First-principles data

- cubic ScNi4Cu (space group No. 216): OFR2 near-Fermi-level density of states (DOS, window half-width ≈ 0.4 eV) 0.955 states/eV per atom
- rhombohedral SrTl2O2 (space group No. 166): vdW-DF-cx average electron effective mass 0.23 m_0